First-principles data

revTPSS gives TiVO4 (space group P21/c) a total magnetic moment per atom of 0.2 μB per atom.